Calculated properties

the reaction MoOCl4* → MoCl4* + O* on Si-terminated Mo3Si(110) precovered with 17.7 Mo per nm², 1.35 nm² cell | rev-vdW-DF2 (remark: this method missed its lab check on clean surfaces' barriers; the saddle has no imaginary mode on a rigid slab; a reactant or product has no intact minimum) | transition-state energy referenced to the vapor-phase reactant: -7.72 eV | difference in gas-referenced transition-state energy between the covered and clean surfaces (covered − clean): -4.70 eV
decomposition of adsorbed Ir(CH$_{2}$CHCH$_{2}$)$_{3}$ to adsorbed Ir(CH$_{2}$CHCH$_{2}$)$_{2}$ and adsorbed CH$_{2}$CHCH$_{2}$ on Ir(111) with 7.4 preadsorbed O atoms per nm², in-plane cell area 1.61 nm² | harmonic transition-state theory on rev-vdW-DF2 (remark: this method missed its lab check on clean surfaces' barriers; may be too fast, as any rise to the separated fragments isn't counted) | decadic logarithm of the forward rate coefficient in s⁻¹ at 200 °C: 9.4 | decadic logarithm of the forward rate coefficient in s⁻¹ at 300 °C: 9.9 | decadic logarithm of the forward rate coefficient in s⁻¹ at 400 °C: 10.3
unsupported (100) thin film of fluorite-structured CeO$_{2}$ (Fm-3m) with 6 cation layers, 1 O replaced by 2 F apiece on each surface per 29 Å² cell | r²SCAN+rVV10 (remark: not checked against measurements) | bond length averaged over cation layer 1 as counted from each of the two surfaces: 2.276 Å | bond length averaged over cation layer 2 as counted from each of the two surfaces: 2.345 Å | bond length averaged over cation layer 3 as counted from each of the two surfaces: 2.349 Å
bare, unpassivated (110) InAs, Cl atom (bonded to In of the surface) of the adsorbed product of the step HfCl4 → HfCl3* + Cl*, surface concentration Γ = 0.64 nm⁻² | r²SCAN on r²SCAN+rVV10 geometries (remark: the product may have lower forms) | Cl Bader charge (ground state): -0.64 e | Bader charge on Cl in the core-hole state, including the charge of the hole: 0.05 e | Bader electrons gained by the adsorbate upon core-hole creation (overestimates the charge transfer): 0.25
polar orthorhombic HfO$_{2}$ in Pca2$_{1}$, #29, substitutional Sr impurity at the Hf site (SrHf), net spin moment: 1 μB for charge +1, 0 μB for charge 0 | DFT-r2SCAN (remark: the same atoms are lower as another defect; this method missed its lab check) | (+1/0) donor level above the valence band: 0.08 eV | (+1/0) donor level below the conduction band: 4.85 eV
solid Al(C5H15N2Si)3 (C5H15N2Si has SMILES CN(C)[N-][Si](C)(C)C), hypothetical molecular crystal, P-1, primitive cell containing 4 f.u., structure prototype: the In analog | rev-vdW-DF2 | mean Al-N bond length: 1.830 Å | shortest intermolecular H···H distance: 2.08 Å | closest approach of nitrogen and hydrogen atoms in different molecules: 2.69 Å | closest approach of carbon and hydrogen atoms in different molecules: 2.85 Å
HfC in Fm-3m, #225, substitutional Ir impurity at the C site (IrC), chemical potentials bounded by the elemental phases or spontaneous vacancy formation, competing compounds not considered | PBEsol on r²SCAN geometries (remark: not checked against measurements) | heat of solution of bulk iridium at the Hf-rich limit: 4.48 eV | heat of solution of bulk iridium at the C-rich limit: 5.70 eV
m-ZrO$_{2}$, substitutional Hf impurity at the Zr site paired with a substitutional La impurity at the Zr site (HfZr–LaZr), charge 0, spin 1/2, about C1 symmetry, nucleus: Zr with 7 O at 2.03 to 2.33 Å, 3.9 Å from the atom with the most spin | r²SCAN on HSE06 geometries (remark: a lower, rearranged state exists; the isotropic part lacks core polarization; in a test radical the isotropic part was over 25% off the all-electron value) | Zr-91 spin-dipolar hyperfine constant A$_{dip}$ (A∥ = A$_{iso}$ + 2A_dip): -3.59 MHz
rutile GeO$_{2}$, substitutional Mo impurity at the Ge site (MoGe), charge +1, spin 1/2, about D2h symmetry, nucleus: O with 3 Ge at 1.85 to 1.92 Å, 4.5 Å from the atom with the most spin, mean of 4 alike | DD-PBE0 on HSE06 geometries | ¹⁷O isotropic hyperfine coupling constant: -0.58 MHz | A$_{dip}$(¹⁷O) (A∥ = A$_{iso}$ + 2A_dip): -0.40 MHz | nuclear quadrupole coupling constant of ¹⁷O: 7.91 MHz | Voronoi atomic spin population ρ: 0.002 electrons
amorphous In-Ga-Zn oxide (In:Ga:Zn = 10:1:1), O atom (bonded to 3 In and 1 Ga; 2.94 Å from the defect) at an O vacancy holding two H (charge +2; as one H on metal and a hydroxyl; the missing O was bonded to 3 In and 1 Ga; nearest metals Ga at 1.8 Å, In at 2.2 Å, In at 2.5 Å, In at 2.8 Å and In at 3.6 Å) | DFT-r2SCAN (remark: not checked against measurements; a learned potential made the glass; includes a lasting rearrangement of the glass; without the cell's charged background, about 0.2 eV higher per unit of positive charge; with the core hole its sign may differ) | O 1s binding energy shift in the initial-state approximation, relative to the O mean in the pristine film: 0.07 eV | initial-state O 1s core-level binding energy shift relative to the same atom in the defect-free structure: -0.02 eV
amorphous InGaO_x (In/Ga = 2/1), O atom (neighbours In at 2.10 Å (which has 5 O), In at 2.11 Å (6 O), In at 2.15 Å (6 O); 3.66 Å from the defect) at interstitial H (charge -1; as H on metal; nearest metals Ga at 1.7 Å, In at 1.9 Å, In at 2.9 Å, In at 3.2 Å and Ga at 3.6 Å) | HSE06 ΔSCF on r²SCAN geometries (remark: not checked against measurements; a learned potential made the glass; usually not the lowest form at this charge; without the cell's charged background, about 0.2 eV higher per unit of positive charge) | O 1s core-level binding energy shift relative to the O average in the defect-free film: -0.31 eV
reconstructed SiO$_{2}$ (α-cristobalite) (101) with NH$_{2}$, after replacing 1.2 NH$_{2}$ per nm² by F, surface area of 1.63 nm² per cell | r²SCAN+rVV10 (remark: the surface is metastable, as it has a lower form) | mean Bader charge before modification of surface Si bonded to 1 F of the added atoms: 3.33 e | ⟨q$_{Bader}$⟩ after modification, surface Si coordinated by 1 added F: 3.37 e | pre-modification average Si–O back-bond distance (bonds that remain unbroken) at surface Si sites that bind 1 added F: 1.622 Å | mean d(Si–O) of intact back bonds, post-modification, surface Si with 1 added F: 1.607 Å